Calculations on TiPI (P3m1) with vdW-DF2 yield an elastic modulus C13 of 8.99 GPa, an elastic modulus C33 of 32.67 GPa, an elastic modulus C44 of 6.19 GPa and a Voigt-Reuss-Hill Poisson ratio ν_VRH of 0.268.
With PBE, we obtain for Ca6PSbCl6 (P4/mmm) an elastic modulus C13 of 12.38 GPa, an elastic modulus C33 of 81.82 GPa, an elastic modulus C44 of 17.81 GPa, a Voigt-Reuss-Hill Poisson ratio ν_VRH of 0.230, an aggregate compressional wave velocity V_P of 5.155 km s⁻¹ and a speed of sound (shear waves, polycrystal) of 3.054 km s⁻¹.